1. stepped Si(001)-2x1:H surface, SB steps, no rebonding at the edge, reaction AsH3(g) + H* → AsH2* + H2(g) (exchange with a surface group; the two bonds swap partners) at a surface Si atom at a step's edge, lateral cell area of 4.73 nm²: transition-state theory on HSE06-D3(BJ)//r²SCAN+rVV10 (remark: not checked against measurements) log10 of the surface reaction rate constant in s⁻¹, starting from the adsorbed state, at 800 °C 2.5
2. α-cristobalite SiO2(101) terminated by 4.9 non-geminal single silanol groups per nm², reaction O-SiMe3* + MoO2Cl2 → O-MoO2Cl* + SiMe3Cl (inhibitor's displacement; following O-H* + SiMe3(NMe2) → O-SiMe3* + HNMe2; the grafted Si is bonded to one O of the surface), lateral cell area of 1.63 nm²: transition-state theory on ωB97M-V//r²SCAN+rVV10 (remark: not checked against measurements) log10 of the surface reaction rate constant in s⁻¹, starting from the adsorbed state, at 300 °C -6.1, log10 of the surface reaction rate constant in s⁻¹, starting from the adsorbed state, at 400 °C -3.6
3. otherwise H-saturated Si(110), reaction F* + H* → HF(g) (recombinative desorption) at two bonded surface atoms (Ge-F and Ge-H), lateral cell area of 1.25 nm²: transition-state theory on rev-vdW-DF2//r²SCAN+rVV10 (remark: r2SCAN+rVV10 missed its lab check on barriers) log₁₀ of the first-order rate constant for barrier crossing at 400 °C, in s⁻¹ -0.8, log₁₀ of the first-order rate constant for barrier crossing at 600 °C, in s⁻¹ 2.5, log₁₀ of the first-order rate constant for barrier crossing at 800 °C, in s⁻¹ 4.5, log₁₀ of the first-order rate constant for barrier crossing at 1000 °C, in s⁻¹ 5.9
4. otherwise H-covered Si(001)-2×1, with one C atom as the first atom's partner in its dimer, reaction Cl* + H* → HCl(g) (recombinative desorption) at neighbouring atoms of two dimers in one row (Si-Cl and Si-H), 2.36 nm² cell: transition-state theory on RPBE//r²SCAN+rVV10 (remark: r2SCAN+rVV10 missed its lab check on barriers; a state with two lone dangling bonds may have a lower, spin-polarized form; the saddle may be that of another motion) log₁₀ of the first-order rate constant for barrier crossing at 400 °C, in s⁻¹ -6.5, log₁₀ of the first-order rate constant for barrier crossing at 600 °C, in s⁻¹ -1.6, log₁₀ of the first-order rate constant for barrier crossing at 800 °C, in s⁻¹ 1.6, log₁₀ of the first-order rate constant for barrier crossing at 1000 °C, in s⁻¹ 3.7
5. hydroxylated h-La2O3(0001) with 10.0 OH/nm², reaction O-H* + ZrCp(NMe2)3 → O-Zr(C5H5)(NMe2)2* + HNMe2 (first ligand exchange), lateral cell area of 1.20 nm²: transition-state theory on r²SCAN+rVV10 (remark: this method missed its lab check on barriers) log10 of the surface reaction rate constant in s⁻¹, starting from the adsorbed state, at 100 °C 9.9, log10 of the surface reaction rate constant in s⁻¹, starting from the adsorbed state, at 200 °C 10.4, log10 of the surface reaction rate constant in s⁻¹, starting from the adsorbed state, at 300 °C 10.7, log10 of the surface reaction rate constant in s⁻¹, starting from the adsorbed state, at 400 °C 10.9
6. bare β-Si3N4(0001) surface, reaction HfCl3* → HfCl2* + Cl* (further dissociation; following HfCl4 → HfCl3* + Cl*; the grafted Hf is bonded to three N of the surface), lateral cell area of 1.50 nm²: transition-state theory on RPBE//r²SCAN+rVV10 (remark: not checked against measurements) log₁₀ of the first-order rate constant for barrier crossing at 100 °C, in s⁻¹ 1.5, log₁₀ of the first-order rate constant for barrier crossing at 200 °C, in s⁻¹ 3.9, log₁₀ of the first-order rate constant for barrier crossing at 300 °C, in s⁻¹ 5.4, log₁₀ of the first-order rate constant for barrier crossing at 400 °C, in s⁻¹ 6.5
7. otherwise H-covered Ge(001)-2×1, strained by +1.5% in its plane, reaction Cl* + H* → HCl(g) (recombinative desorption) with one atom from each of two neighbouring top atoms that aren't dimerised (GeH-Cl and GeH-H), 2.64 nm² cell: transition-state theory on HSE06-D3(BJ)//r²SCAN+rVV10 with a ωB97M-V cluster correction (remark: r2SCAN+rVV10 missed its lab check on barriers; a lower path may exist) log₁₀ of the first-order rate constant for barrier crossing at 300 °C, in s⁻¹ -6.1, log₁₀ of the first-order rate constant for barrier crossing at 400 °C, in s⁻¹ -3.2, log₁₀ of the first-order rate constant for barrier crossing at 500 °C, in s⁻¹ -1.1